compound; symmetry; system; method; result
K₂BaMg(PO₄)₂; P-3m1, #164; -; HSE06; cell volume per atom 13.3 Å3/atom
TlCu₇Ga₈O₁₆; P1, #1; -; r²SCAN; net spin moment 0.00 μB per atom
Y₂Te₅; P4/nmm, #129; -; r²SCAN; heat of formation -1.19 eV per atom
InMo₆Se₄S₄; P1, #1; (001) slab; r²SCAN; surface energy per unit area 0.38 J/m^2